Calculated properties

NiNb2O4(SeO3)2 (space group P-1, triclinic) / r2SCAN+DMFT at 600 K with no U on the anions, paramagnetic, at long wavelengths / n(ω→0) from DMFT: 2.16